Ge on the W site in 2H-WSe₂ (P6₃/mmc) was studied in DD-RSH-CAM (remark: a lower state may be missing), where its charge-state transition level (1+/0) referenced to the VBM equals 0.18 eV, its charge-state transition level (1+/0) under the CBM equals 1.33 eV, its charge-state transition level (0/1-) referenced to the VBM equals 0.44 eV and its charge-state transition level (0/1-) under the CBM equals 1.07 eV.
Br on the O site in alpha-SnO was studied in DD-RSH-CAM + a hydrogenic model with r2SCAN's band mass (remark: an unsure finite-size correction; the host's gap may be too wide; this method missed its lab check), where its charge-state transition level (1+/0) referenced to the VBM equals 0.49 eV and its charge-state transition level (1+/0) under the CBM equals 0.01 eV.
Within DD-r2SCAN, Cr on Ga's site in InGaZnO4 (P2/m) (with its cations ordered, in its lowest form at each charge) (remark: not checked against measurements) is found to have a charge-state transition level (1+/0) referenced to the VBM of 2.27 eV, a pressure coefficient of ε(+1/0) − E_V of 1 meV/GPa and a pressure coefficient of E_C − ε(+1/0) of 22 meV/GPa.
W in an interstitial position in hexagonal GeO₂ was studied in DD-RSH-CAM (remark: a lower state may be missing; spin-orbit coupling matters here, and is left out; less sure for a partly filled d or f shell; the host's gap may be too wide; the guest may have taken a host atom's site; this method missed its lab check), where its charge-state transition level (4+/3+) referenced to the VBM equals 3.65 eV, its charge-state transition level (4+/3+) under the CBM equals 5.01 eV, its charge-state transition level (3+/2+) referenced to the VBM equals 4.83 eV and its charge-state transition level (3+/2+) under the CBM equals 3.84 eV.
A substitutional Rh atom in Ge (net magnetization 0 μB (q = +1), 1 μB (q = 0)) was studied in DD-r2SCAN, where its charge-state transition level (1+/0) referenced to the VBM equals 0.26 eV and its charge-state transition level (1+/0) under the CBM equals 0.44 eV.
Within r2SCAN+rVV10 with spin–orbit coupling, Pd on Pt's site beside a vacancy of Se in free-standing monolayer 1T-PtSe2 (remark: such values missed their lab check) is found to have a charge-state transition level (1-/2-) referenced to the VBM of 2.05 eV, a charge-state transition level (1-/2-) under the CBM of -0.65 eV and a vacuum-aligned ε(-1/-2) of -3.70 eV.
Interstitial Co in ZrO2 (Pca21) was studied in HSE06 (remark: a lower state may be missing; less sure for a partly filled d or f shell; a charge may not be stable; the carriers may be the host's own; the host's gap may be too narrow; this method missed its lab check), where its charge-state transition level (4+/3+) referenced to the VBM equals 0.26 eV and its charge-state transition level (4+/3+) under the CBM equals 5.26 eV.
As on the N site in beta-Si₃N₄ (P6₃/m) (nitrogen site having 3 silicon neighbours, mean distance 1.73 Å, excess of spin-up over spin-down worth 1 μB at charge +1 and 0 μB at charge 0, charge 0 relaxed to a metastable form) was studied in DD-r2SCAN (remark: one charge is never the lowest (negative U)), where its charge-state transition level (1+/0) referenced to the VBM equals 2.92 eV and its charge-state transition level (1+/0) under the CBM equals 4.03 eV.
Within G0W0 from r2SCAN + r2SCAN relaxation energies, Ce on the Li site in ferroelectric LiNbO₃ (R3c) (remark: a charge may not be stable; less sure for a partly filled d or f shell; the host's gap is unsure; a doubtful quasiparticle; not converged with the cell's size; not checked against measurements) is found to have a charge-state transition level (2+/1+) referenced to the VBM of 4.51 eV.
Interstitial Ta in 4H-SiC (P63mc) (in its lowest form at each charge) was studied in r2SCAN (remark: not checked against measurements), where its charge-state transition level (2+/1+) referenced to the VBM equals 1.20 eV, its pressure coefficient of ε(+2/+1) − E_V equals 1 meV/GPa and its pressure coefficient of E_C − ε(+2/+1) equals 1 meV/GPa.
a vanadium atom replacing one molybdenum atom in a freestanding 2H-phase MoS₂ monolayer biaxially stretched by 2% was studied in r2SCAN+rVV10 (remark: such values missed their lab check), where its charge-state transition level (1+/0) referenced to the VBM equals -0.28 eV, its charge-state transition level (1+/0) under the CBM equals 1.57 eV, its vacuum-aligned ε(+1/0) equals -6.30 eV, its charge-state transition level (0/1-) referenced to the VBM equals 0.53 eV, its charge-state transition level (0/1-) under the CBM equals 0.77 eV and its vacuum-aligned ε(0/-1) equals -5.49 eV.
Co on W's site beside a vacancy of S in free-standing monolayer 2H-WS2 was studied in r2SCAN+rVV10 (remark: such values missed their lab check), where its charge-state transition level (1+/0) referenced to the VBM equals 0.28 eV, its charge-state transition level (1+/0) under the CBM equals 1.69 eV, its vacuum-aligned ε(+1/0) equals -5.67 eV, its charge-state transition level (0/1-) referenced to the VBM equals 1.34 eV, its charge-state transition level (0/1-) under the CBM equals 0.63 eV and its vacuum-aligned ε(0/-1) equals -4.61 eV.